crystal  symmetry  system  method  remark  substitutional energy [eV]
SnGe5Si2  Pmm2  Pb substituting for Sn, 1 in 4  hybrid DFT (HSE06)  -  0.64
tungsten digermanide  I4/mmm  point defect Au_W, sublattice concentration 1/9  SevenNet-0 (machine-learned potential)  -  1.17
Pt3B  P6_322  point defect S_B, sublattice concentration 1/6  AM05  doubtful: it includes the strain energy of another functional's geometry  2.02
PtSSe  -  point defect Cl_Se in a sheet, sublattice concentration 1/12  DFT-PBEsol  -  0.74